Crystal	System	Method	Remark	Result
amorphous GaZnO_x (Ga/Zn = 2/1)	Zn atom (bonded to 3 O; 3.92 Å from the defect) at an O vacancy (charge +2; the missing O was bonded to 2 Ga and 1 Zn; nearest metals Ga at 2.3 Å, Zn at 2.3 Å, Ga at 2.4 Å, Ga at 3.1 Å and Ga at 3.4 Å)	DFT (r2SCAN)	such values missed their lab check; a learned potential made the glass	quadrupole coupling C_Q of ⁶⁷Zn 52.7 MHz; field-gradient asymmetry η 0.38
amorphous GaZnO_x (Ga/Zn = 1/2)	Zn atom (bonded to 4 O; 3.21 Å from the defect) at an O vacancy holding one H (charge -1; as H on metal; the missing O was bonded to 4 Zn; nearest metals Zn at 1.8 Å, Zn at 1.8 Å, Zn at 2.0 Å, Zn at 2.2 Å and Ga at 3.1 Å)	DFT (r2SCAN)	such values missed their lab check; a learned potential made the glass; it may ionize in a larger cell; metals trap two of the electrons, and in HSE06 such forms are almost never as stable as charge +1	quadrupole coupling C_Q of ⁶⁷Zn 30.1 MHz; field-gradient asymmetry η 0.37
amorphous GaZnO_x (Ga/Zn = 1/1)	Zn atom (bonded to 4 O; 3.83 Å from the defect) at interstitial H (charge -1; as a hydroxyl; nearest metals Ga at 2.4 Å, Ga at 2.6 Å, Zn at 2.7 Å, Ga at 2.8 Å and Ga at 2.8 Å)	DFT (r2SCAN)	such values missed their lab check; a learned potential made the glass; metals trap two of the electrons; the sign means little, as η is near 1	quadrupole coupling C_Q of ⁶⁷Zn -8.3 MHz; field-gradient asymmetry η 0.99
amorphous InZnO_x (In/Zn = 1/5)	Zn atom (bonded to 4 O; 2.23 Å from the defect) at interstitial H (charge +1; as a hydroxyl; nearest metals Zn at 2.2 Å, Zn at 2.3 Å, Zn at 2.5 Å, Zn at 2.8 Å and Zn at 2.9 Å)	DFT (r2SCAN)	such values missed their lab check; a learned potential made the glass; the sign means little, as η is near 1	quadrupole coupling C_Q of ⁶⁷Zn -20.0 MHz; field-gradient asymmetry η 0.95
amorphous In-Ga-Zn oxide (In:Ga:Zn = 2:1:3)	Zn atom (bonded to 4 O at 1.89 to 2.03 Å), defect-free, quenched sample 5	LAK on r²SCAN geometries	such values missed their lab check; a learned potential made the glass	quadrupole coupling C_Q of ⁶⁷Zn -24.5 MHz
amorphous In-Ga-Zn oxide (In:Ga:Zn = 2:3:1)	Zn atom (bonded to 5 O at 1.96 to 2.47 Å), defect-free, quenched sample 8	LAK on r²SCAN geometries	such values missed their lab check; a learned potential made the glass	quadrupole coupling C_Q of ⁶⁷Zn -6.2 MHz
amorphous In-Ga-Zn oxide (In:Ga:Zn = 1:3:6)	Zn atom (bonded to 4 O; 2.86 Å from the defect) at an O vacancy (charge 0; the missing O was bonded to 4 Zn; nearest metals Zn at 1.6 Å, Zn at 1.8 Å, Zn at 1.8 Å, Zn at 2.9 Å and Zn at 3.1 Å)	LAK on r²SCAN geometries	such values missed their lab check; a learned potential made the glass	quadrupole coupling C_Q of ⁶⁷Zn 30.5 MHz
amorphous InZnO_x (In/Zn = 1/2)	Zn atom (bonded to 4 O at 1.94 to 2.01 Å), no defects, quench #6	r²SCAN with semicore states	such values missed their lab check; a learned potential made the glass; the sign means little, as η is near 1	quadrupole coupling C_Q of ⁶⁷Zn -10.3 MHz
amorphous indium gallium zinc oxide with an atomic ratio of In:Ga:Zn = 1:1:4	Zn atom (bonded to 4 O; 3.63 Å from the defect) at an O vacancy with one H 2.9 Å away (charge -1; as H on metal; the missing O was bonded to 4 Zn; the metals nearest to the vacant site are Zn at 1.1 Å, Zn at 1.6 Å, Zn at 2.2 Å, Zn at 3.2 Å and Zn at 3.3 Å)	DFT (r2SCAN)	such values missed their lab check; a learned potential made the glass; metals trap two of the electrons, and in HSE06 such forms are almost never as stable as charge +1; includes a lasting rearrangement of the glass	quadrupole coupling C_Q of ⁶⁷Zn -20.5 MHz; field-gradient asymmetry η 0.61
amorphous InZnO_x (In/Zn = 1/3)	Zn atom (neighbours O at 1.94, 1.96 and 2.00 Å; H at 1.62 Å; nearest metal Zn at 3.11 Å; 1.62 Å from the defect) at interstitial H (charge -1; as H on metal; nearest metals Zn at 1.6 Å, Zn at 1.9 Å, In at 2.2 Å, Zn at 3.0 Å and Zn at 3.1 Å)	LAK on r²SCAN geometries	such values missed their lab check; a learned potential made the glass; usually not the lowest form at this charge	quadrupole coupling C_Q of ⁶⁷Zn -7.3 MHz; field-gradient asymmetry η 0.84
amorphous InZnO_x (In/Zn = 2/1)	Zn atom (bonded to 5 O; 3.69 Å from the defect) at interstitial H (charge -1; as H on metal; nearest metals Zn at 1.7 Å, In at 2.1 Å, In at 2.2 Å, In at 3.0 Å and In at 3.0 Å)	LAK on r²SCAN geometries	such values missed their lab check; a learned potential made the glass; usually not the lowest form at this charge	quadrupole coupling C_Q of ⁶⁷Zn 14.4 MHz
amorphous Ga-Zn oxide (Ga:Zn = 1:5)	Zn atom (bonded to 5 O; 3.38 Å from the defect) at an O vacancy with one H 2.3 Å away (charge -1; as H on metal; the missing O was bonded to 1 Ga and 3 Zn; the metals nearest to the vacant site are Zn at 1.3 Å, Ga at 1.5 Å, Zn at 2.0 Å, Zn at 2.4 Å and Zn at 3.5 Å)	HSE06 on r²SCAN geometries	such values missed their lab check; a learned potential made the glass; metals trap two of the electrons, and in HSE06 such forms are almost never as stable as charge +1	quadrupole coupling C_Q of ⁶⁷Zn -15.4 MHz